{"compound": "Cu8 Sc2 Ti1 Zr1", "space_group": "I4/mmm", "method": "PBEsol+SOC", "total magnetic moment per atom [μ_B/atom]": 0.06}
{"compound": "Ag3 Ca1 Ga1", "space_group": "I4mm", "system": "at the lattice parameters of SrAg3Ga", "method": "hybrid DFT (HSE06)", "computed E_gap [eV]": 0.00}
{"compound": "Ca1 In1 Ni2 Zn2", "space_group": "P-3m1", "method": "HSE03", "computed E_gap [eV]": 0.00}
{"compound": "2H-VTe2", "system": "at the lattice parameters of MoTe2", "method": "TM", "average DOS within approximately ±0.2 eV of the Fermi level [states/eV per atom]": 0.302, "electron spin polarization in an energy window around E_F [%]": 9.29, "largest on-site spin moment [μ_B]": 0.959}
{"compound": "C1 Si3", "space_group": "P-4m2", "method": "PBEsol+D3(BJ)", "remark": "doubtful", "c-axis unscreened plasma energy [eV]": 1.877, "product of resistivity and electron mean free path along the c direction [10⁻¹⁶ Ω m²]": 71.14}
{"compound": "KLuO2", "space_group": "P63/mmc", "method": "DFT (r2SCAN)", "computed E_gap [eV]": 4.26}
{"compound": "C2 Sc3", "space_group": "P-3m1", "method": "DFT (r2SCAN)", "average DOS within approximately ±0.2 eV of the Fermi level [states/eV per atom]": 0.329}
{"compound": "Mg4 N6 Nb1 P1", "space_group": "Cm", "method": "DFT (PBEsol)", "remark": "doubtful", "m_e* [m_e]": 0.93}
{"compound": "Ba2 O1 P2 Pb2", "space_group": "I4/mmm", "method": "GAM", "bulk elastic modulus [GPa]": 41}
{"compound": "Ca1 La1 Ni2 Si4", "space_group": "Amm2", "system": "+2% equibiaxial strain in (100)", "method": "DFT (LDA)", "average DOS within approximately ±0.2 eV of the Fermi level [states/eV per atom]": 0.441}
{"compound": "SO3", "space_group": "P21/c", "system": "+1.5% biaxial strain in the (001) plane", "method": "HSE06+D3(BJ)", "computed E_gap [eV]": 7.71}
{"compound": "YHfSb", "space_group": "P4/nmm", "method": "r2SCAN+SOC", "E_form [eV/atom]": -0.86}